Calculated properties

According to r2SCAN+rVV10, the reaction O-Hf(OiPr)3* → O-HfH(OiPr)2* + Me2C=O (β-hydride elimination; following O-H* + Hf(OiPr)4 → O-Hf(OiPr)3* + iPrOH; the grafted Hf is bonded to one O and one OH of the surface) on α-cristobalite SiO2(101) at a hydroxyl coverage of 4.9 nm⁻² (one OH per silanol Si) (1.63 nm² cell) has a highest occupied level of the slab relative to the vacuum level before the reaction of -6.50 eV, a lowest unoccupied orbital energy of the unreacted slab on the vacuum scale of -1.33 eV and a change in outward dipole moment per cell from the initial surface to the transition state of 0.39 e Å.